{"compound": "NbPd3", "space_group": "P63/mmc", "method": "DFT-HSE06", "C33 [GPa]": 364.2, "C44 [GPa]": 65.25, "Poisson's ratio νH in the Hill approximation": 0.313, "polycrystalline P-wave velocity [km s⁻¹]": 5.478, "isotropic aggregate VS [km s⁻¹]": 2.856, "θD from elastic constants [K]": 384.3}
{"compound": "Ta5Rh", "space_group": "P4/mmm", "method": "DFT-PBEsol", "C33 [GPa]": 308.3, "C44 [GPa]": 80.12, "Poisson's ratio νH in the Hill approximation": 0.366, "polycrystalline P-wave velocity [km s⁻¹]": 4.367, "isotropic aggregate VS [km s⁻¹]": 2.009, "θD from elastic constants [K]": 262.5}
{"compound": "Ti3MoRu2", "space_group": "P4/mmm", "method": "DFT-PBEsol", "C33 [GPa]": 368.6, "C44 [GPa]": 79.08, "Poisson's ratio νH in the Hill approximation": 0.320, "polycrystalline P-wave velocity [km s⁻¹]": 6.312, "isotropic aggregate VS [km s⁻¹]": 3.246, "θD from elastic constants [K]": 443.6}
{"compound": "RhPt4", "space_group": "I4/m", "method": "DFT-PBEsol", "C33 [GPa]": 386.4, "C44 [GPa]": 107.3, "Poisson's ratio νH in the Hill approximation": 0.359, "polycrystalline P-wave velocity [km s⁻¹]": 4.546, "isotropic aggregate VS [km s⁻¹]": 2.131, "θD from elastic constants [K]": 291.5}
{"compound": "YSc4", "space_group": "I4/m", "method": "DFT (LDA)", "C33 [GPa]": 74.74, "C44 [GPa]": 41.25, "Poisson's ratio νH in the Hill approximation": 0.300, "polycrystalline P-wave velocity [km s⁻¹]": 4.948, "isotropic aggregate VS [km s⁻¹]": 2.645, "θD from elastic constants [K]": 305.7}
{"compound": "Ca2Au2PSb", "space_group": "P3m1", "method": "DFT-PBEsol", "C33 [GPa]": 55.23, "C44 [GPa]": 29.53, "Poisson's ratio νH in the Hill approximation": 0.281, "polycrystalline P-wave velocity [km s⁻¹]": 3.614, "isotropic aggregate VS [km s⁻¹]": 1.993, "θD from elastic constants [K]": 234.7}
{"compound": "Hf2MnB2", "space_group": "P4/mbm", "method": "DFT-r2SCAN", "C33 [GPa]": 418.1, "C44 [GPa]": 198.4, "Poisson's ratio νH in the Hill approximation": 0.192, "polycrystalline P-wave velocity [km s⁻¹]": 6.128, "isotropic aggregate VS [km s⁻¹]": 3.785, "θD from elastic constants [K]": 538.5}
{"compound": "LiBa2CuP2", "space_group": "P-6m2", "method": "DFT-PBEsol", "C33 [GPa]": 90.02, "C44 [GPa]": 35.80, "Poisson's ratio νH in the Hill approximation": 0.228, "polycrystalline P-wave velocity [km s⁻¹]": 4.575, "isotropic aggregate VS [km s⁻¹]": 2.716, "θD from elastic constants [K]": 313.1}
{"compound": "ordered Hf2Ge0.5Si0.5", "space_group": "I422", "method": "DFT-PBEsol", "C33 [GPa]": 268.0, "C44 [GPa]": 122.0, "Poisson's ratio νH in the Hill approximation": 0.225, "polycrystalline P-wave velocity [km s⁻¹]": 4.811, "isotropic aggregate VS [km s⁻¹]": 2.866, "θD from elastic constants [K]": 356.8}
{"compound": "LaYGa2Al2", "space_group": "P-3m1", "method": "DFT-PBEsol", "C33 [GPa]": 70.62, "C44 [GPa]": 60.21, "Poisson's ratio νH in the Hill approximation": 0.213, "polycrystalline P-wave velocity [km s⁻¹]": 5.109, "isotropic aggregate VS [km s⁻¹]": 3.085, "θD from elastic constants [K]": 361.4}
{"compound": "Li2PdI6", "space_group": "P-31m", "method": "rev-vdW-DF2", "C33 [GPa]": 20.24, "C44 [GPa]": 0.73, "Poisson's ratio νH in the Hill approximation": 0.350}
{"compound": "BaGa4O7", "space_group": "P63/m", "method": "DFT-r2SCAN", "C33 [GPa]": 276.2, "C44 [GPa]": 64.59, "Poisson's ratio νH in the Hill approximation": 0.297, "polycrystalline P-wave velocity [km s⁻¹]": 6.528, "isotropic aggregate VS [km s⁻¹]": 3.510, "θD from elastic constants [K]": 499.2}